{"compound": "ZrSnSSe3", "system": "nanosheet, +3.6% uniaxial strain along the shortest lattice vector", "method": "vdW-DF-C09", "remark": "doubtful", "energy relative to the unstrained structure [meV atom⁻¹]": 7.781}
{"compound": "In2GaAlAs4", "space_group": "Pmm2, #25", "system": "ε_biax = +1.5% in the (100) plane, all other strains zero", "method": "PBE", "energy relative to the unstrained structure [meV atom⁻¹]": 4.316, "average in-plane stress (tensile positive) [GPa]": 1.787}
{"compound": "Bi5AsSe3Te3", "space_group": "P3m1, #156", "system": "(0001)-plane biaxial strain: +3%", "method": "SevenNet-0+D3(BJ) (machine-learned potential)", "energy relative to the unstrained structure [meV atom⁻¹]": 8.344, "average in-plane stress (tensile positive) [GPa]": 1.425}
{"compound": "Hg2Zn5S6Se", "space_group": "R3m, #160", "system": "(0001)-plane biaxial strain: -1.5%", "method": "Stillinger-Weber (force field)", "energy relative to the unstrained structure [meV atom⁻¹]": 3.305, "average in-plane stress (tensile positive) [GPa]": -1.558}
{"compound": "Cu2ZnSnS4", "space_group": "I-4", "system": "-1% uniaxial strain along [001]", "method": "PBEsol", "energy relative to the unstrained structure [meV atom⁻¹]": 0.332, "uniaxial stress (+ tensile, − compressive) [GPa]": -0.514}
{"compound": "8H-ZnS", "space_group": "P6_3mc, #186", "system": "+1.5% axial strain along [0001] at fixed cross-section", "method": "PBE", "energy relative to the unstrained structure [meV atom⁻¹]": 1.483, "uniaxial stress (+ tensile, − compressive) [GPa]": 1.950}
{"compound": "BiOF", "space_group": "R-3m, #166", "system": "(0001)-plane biaxial strain: -3.6%", "method": "PBEsol", "energy relative to the unstrained structure [meV atom⁻¹]": 22.70, "average in-plane stress (tensile positive) [GPa]": -6.529}
{"compound": "MgSn5O6", "space_group": "P4mm", "system": "+2.4% biaxial strain in the (001) plane, other dimensions held", "method": "MACE-MPA-0+D3(BJ) (machine-learned potential)", "energy relative to the unstrained structure [meV atom⁻¹]": 10.86, "average in-plane stress (tensile positive) [GPa]": 3.820}